r2SCAN predicts that a neutral cobalt vacancy defect (Vac_Co) in intermetallic HfCo₂ (Fd3̄m, #227) (24-atom cell) has an average outward movement of the atoms coordinating the defect site of -0.049 Å and a largest atomic shift in the host crystal of 0.050 Å. r2SCAN predicts that a (112̄0)-oriented surface of intermetallic La₂Zr₃Zn₂ (R3m, #160) (10.2 Å film) has a surface energy per unit area of 1.18 J/m². LDA predicts that substitutional magnesium on the aluminum site (Mg_Al) in MoSi2-type Au₂Al (1 in 9) (remark: doubtful: it includes the strain energy of another functional's geometry) has a substitution energy of -0.41 eV. r2SCAN predicts that a (110)-oriented film of intermetallic CaPtZn₃ (about 10 Å thick ({112} on the underlying tetragonal axes), with Ba for the outermost Ca) (remark: doubtful) has a density of states N(E) averaged over approximately EF ± 0.2 eV of 0.398 states/eV per atom. HSE06 predicts that substitutional rubidium on the strontium site (Rb_Sr) in SrV₂O₅ (strontium vanadium oxide) (P2₁/m, #11) (1 in 4) (remark: doubtful) has a calculated max. energy gap near EF of 2.407 eV, a M_tot per cell of 0.000 μB and a maximum spin magnetic moment on a single atom of 1.001 μB. r2SCAN+SOC predicts that a (101̄0)-oriented surface of Sc₆Sn₂Si (scandium tin silicide) (P6̄2m, #189) (6.6 Å film) has a workfunction of 3.66 eV. PBEsol predicts that intermetallic FePtCo₂Mn₈ (Pm, #6) (remark: doubtful) has a ΔHf of -0.03 eV per atom. HSE06 predicts that CaTi₂WO₈ (calcium titanium tungsten oxide) (C2/m, #12) has a ΔHf of -2.82 eV per atom. HSE06 gives Sc₂In₃AlN₆ (scandium indium aluminum nitride) (Pmm2, #25) a calculated max. energy gap near EF of 2.094 eV and a calculated gap between the highest occupied and lowest unoccupied levels of 2.094 eV. As measured, MgTe (P63mc) has a band gap of 3.49 eV (β, wurtzite, direct). r2SCANh predicts that wurtzite magnesium telluride has a calculated max. energy gap near EF of 3.680 eV and a calculated gap between the highest occupied and lowest unoccupied levels of 3.680 eV. r2SCAN+SOC gives substitutional tungsten on the niobium site (W_Nb) in NbVSb₄ (niobium vanadium antimonide) (Cm, #8) (1 in 6) a density of states N(E) averaged over approximately EF ± 0.4 eV of 0.344 states/eV per atom. LDA gives substitutional tin on the niobium site (Sn_Nb) in cesium hexachloroniobate(V) (CsNbCl₆) (R3̄m, #166) (1 in 4) a M_tot per cell of 0.994 μB and a maximum spin magnetic moment on a single atom of 0.088 μB. r2SCAN+SOC gives the (010) surface of Ti3MoSi4 (Cmc21) (9.9 Å film) (remark: doubtful: it includes the strain energy of another functional's geometry) a surface energy per unit area of 2.43 J/m². r2SCAN+D3(BJ) gives P substituting for S (site 1 of 7) in Hf2Zr2S7Se (P3m1) (1 in 28) an a-axis lattice constant of 3.669 Å, a c of 23.43 Å, an average of the 3 shortest interatomic distances from the doping site of 2.594 Å and a relative variation of the volume per atom of -0.567 %. PBEsol gives BaPtGe₃ (barium platinum germanide) (I4mm, #107) a density of states N(E) averaged over approximately EF ± 0.4 eV of 0.333 states/eV per atom. PBEsol gives substitutional cobalt on the zinc site (Co_Zn) (site 2 of 3) in intermetallic Ba₂Zn₄In₃Sn (C222, #21) (1 in 12) a density of states N(E) averaged over approximately EF ± 0.4 eV of 0.493 states/eV per atom, a DOS spin polarization near EF of -6.84 % and a maximum spin magnetic moment on a single atom of 1.225 μB.